Calculated properties

[r²SCAN] AlFe₇(10-11) [R-3m]: E_surf = 2.12 J m-2